Calculated properties

| Formula | Case | Method | Remark | ΔE_B(In 3d5/2) relative to the substrate line [eV] |
|---|---|---|---|---|
| bare, unpassivated (110) InP | surface In atom (bonded to 3 P, and to F of the adsorbate; 0.4 Å below the adsorbate-free surface's top heavy atom; one of 2 alike) beside reacted SF6 (split into F3S (with no bond to the surface), 2 × F (on In) and F (on P)), surface coverage 0.68 nm⁻² | PBEsol ΔSCF on r²SCAN+rVV10 geometries | its lab check passed, but had no case like this; other products may be lower | 0.17 |